Calculated properties

Formula & Space group & Case & Functional & Remark & Result \\
\hline
TiPt$_{2}$S$_{2}$Se$_{4}$ & P3m1, no. 156 & As substitutional on Se (site 4 of 4), x_As = 6.25% & GFN1-xTB (tight binding) & - & mean density of states in a window of roughly ±0.4 eV centred on E$_{F}$ 0.881 states/eV per atom \\
MoVS$_{4}$ & P$\bar{3}$m1, no. 164 & neutral vacant S site (site 4 of 4), 48-atom simulation cell & r2SCAN+D3(BJ)-ATM & - & mean density of states in a window of roughly ±0.4 eV centred on E$_{F}$ 0.175 states/eV per atom; spin polarisation in the vicinity of the Fermi level -32.45 %; total spin moment m$_{s}$ of the cell 7.407 μ_B; maximum local spin moment 0.845 μ_B \\
A15 Mo$_{3}$Ir & - & Co substitutional on Ir, 1/8 substitution & rSCAN & - & mean density of states in a window of roughly ±0.4 eV centred on E$_{F}$ 1.004 states/eV per atom; spin polarisation in the vicinity of the Fermi level -4.14 %; total spin moment m$_{s}$ of the cell 3.125 μ_B; maximum local spin moment 1.751 μ_B \\
infinite-layer CaCuO$_{2}$ & - & - & DFT (PBE) & - & mean density of states in a window of roughly ±0.4 eV centred on E$_{F}$ 0.170 states/eV per atom \\
CoNiSi4 & R-3m & - & AM05 & - & mean density of states in a window of roughly ±0.4 eV centred on E$_{F}$ 0.194 states/eV per atom \\
ordered Sn$_{0.2}$Ge$_{0.2}$Si$_{0.6}$ & R3m, no. 160 & In substitutional on Sn (site 2 of 2), 1/6 substitution & DFT (PBEsol) & doubtful: it relaxed to a cell whose proportions differ from the given one's by over 8% & mean density of states in a window of roughly ±0.4 eV centred on E$_{F}$ 0.089 states/eV per atom \\
TaMoN$_{2}$ & P$\bar{6}$m2, no. 187 & neutral antisite Ta on the Mo sublattice, 36-atom simulation cell & DFT (PBE) & - & mean density of states in a window of roughly ±0.4 eV centred on E$_{F}$ 0.403 states/eV per atom \\
TaNbN & P3m1, no. 156 & neutral H in an interstitial position, 27-atom simulation cell & DFT (LDA) & - & mean density of states in a window of roughly ±0.4 eV centred on E$_{F}$ 0.420 states/eV per atom \\